Simulation summary

Q: What does PET-OMAD-S+D3(BJ) (machine-learned potential) give for trigonal BiSb₅Te₆ in P3m1, no. 156?
A: The formation energy from the elements is -0.12 eV/atom.

Task: estimate the DFT-PBE result for ZnPb4SSe4 in I4mm.
Answer: formation energy from the elements -0.49 eV/atom

Q: What does DFT-PBEsol give for tetragonal PZT 50/50 in P4mm, no. 99 (remark: doubtful: it includes the strain energy of another functional's geometry)?
A: The formation energy from the elements is -2.44 eV/atom.

Task: estimate the DFT-r2SCAN result for rhombohedral Sn₂Ge₅Pb in R3m, no. 160.
Answer: formation energy from the elements 0.15 eV/atom